First-principles data

With LAK, we obtain for TiTaNbN3 (space group Imm2) a V/N of 11 Å3/atom.
Calculations on Na2O6BrCl (space group Cm) with DFT-PBE yield a formation energy of -0.6 eV atom⁻¹.
With DFT-PBE, we obtain for iron sesquisulfide (space group R-3c, no. 167) (-0.8% (0001) biaxial strain) a (0001) out-of-plane strain of 0.728 %.
With LAK, we obtain for rock-salt TaC (space group Fm-3m) a near-Fermi-level density of states (DOS, window half-width ≈ 0.2 eV) of 0.301 states/eV per atom, a mean Fermi velocity ⟨vF⟩ of 10.18 10⁵ m/s, a shear modulus (VRH average) of 227.7 GPa, a VRH-averaged elastic modulus E of 555.5 GPa, an elastic stiffness c11 of 730.5 GPa and an elastic stiffness c12 of 130.6 GPa. In experiments on it, the shear modulus is 220 GPa (B1, 300 K), the Young's modulus is 560 GPa, the C11 is 595 GPa (B1, single crystal, ultrasonics) and the C12 is 150 GPa (B1, single crystal, neutron data).